DFT results

CoPtSSe in P-6m2, no. 187
functional: DFT-PBEsol
remark: not the ground state; doubtful: it includes the strain energy of another functional's geometry
formation energy: -0.07 eV/atom